Simulation summary

ωB97M-V/SMD//B3LYP-D4 with no outer waters run on aqueous species Mg(C₂H₇O₇P₂)(H₂O)₄⁺, octahedral, singlet, ligand bound by 2 phosphoryl O, protonated at alcohol O and phosphoryl O ×3; ligand, in any protonation state: 1-hydroxyethane-1,1-diphosphonate finished: IAO charge on Mg = 1.65 e, summed intrinsic-atomic-orbital charge over the 1-hydroxyethane-1,1-diphosphonate ligand = -0.81 e, average IAO charge per water ligand = 0.04 e, IAO charge on the most positive H = 0.451 e